DFT results

When TaTi8 (I4/mmm) is calculated with r2SCAN, the heat of formation is 0.08 eV/atom.